{"formula": "La2MgRh3P4", "sg": "P-4m2", "xc": "DFT (r2SCAN)", "mean interband ε2 from 800 to 2500 nm": 22}
{"formula": "tetragonal OsRuThGe2", "sg": "I-4m2", "xc": "DFT (r2SCAN)", "states at Fermi level with spin-orbit coupling [per eV per atom]": 0.47}
{"formula": "Nb11W", "sg": "Immm", "xc": "DFT (r2SCAN)", "elastic constant (C44) [GPa]": 19.2, "elastic constant (C55) [GPa]": 12.4, "elastic constant (C66) [GPa]": 63.4}
{"formula": "monoclinic Ni7Zr3As4", "sg": "C2/m", "xc": "DFT (r2SCAN)", "interband ε2 (0.5 eV)": 53, "interband ε2 (0.75 eV)": 33, "interband ε2 (1 eV)": 29, "interband ε2 (1.25 eV)": 28, "interband ε2 (1.5 eV)": 25, "interband ε2 (2 eV)": 20}
{"formula": "hexagonal Al2Pd4YLa", "sg": "P-6m2", "xc": "DFT (r2SCAN)", "states at the Fermi level [per eV per atom]": 0.46}
{"formula": "orthorhombic ZnNdCsTe3", "sg": "Cmcm", "xc": "r2SCAN+rVV10", "bulk over shear modulus": 1.71, "longitudinal sound speed [km/s]": 2.65, "transverse sound speed [km/s]": 1.52, "mean sound speed [km/s]": 1.69, "Debye temperature [K]": 151, "minimum lattice thermal conductivity [W/(m K)]": 0.29}
{"formula": "orthorhombic Ag2KRbBr4", "sg": "I222", "xc": "r2SCAN+rVV10", "distance to the next valence band [eV]": 1.05}
{"formula": "orthorhombic IrTiSc", "sg": "Pnma", "xc": "DFT (r2SCAN)", "states at the Fermi level per eV per atom of its element (Sc 3d)": 0.82, "states at the Fermi level per eV per atom of its element (Ti 3d)": 1.10, "states at the Fermi level per eV per atom of its element (Ir 5d)": 0.18}
{"formula": "rhombohedral MgLa4", "sg": "R-3m", "xc": "DFT (r2SCAN)", "mean Bader charge (La) [e]": 0.21, "mean Bader charge (Mg) [e]": -0.85}
{"formula": "trigonal VZnLiF6", "sg": "P321", "xc": "r2SCAN+U", "magnetisation [T]": 0.24}
{"formula": "orthorhombic Pd4Mg4Sc3", "sg": "Immm", "xc": "DFT (r2SCAN)", "absorption of a small sphere in water (400 to 700 nm) [μm²/μm³]": 29, "absorption of a small sphere in water (700 to 1350 nm) [μm²/μm³]": 3.9}
{"formula": "CsMgSbCl6", "sg": "P312", "xc": "r2SCAN+rVV10", "nearest neighbours (Mg–Cl) [Å]": 2.51, "nearest neighbours (Sb–Cl) [Å]": 2.66, "nearest neighbours (Cs–Cl) [Å]": 3.43}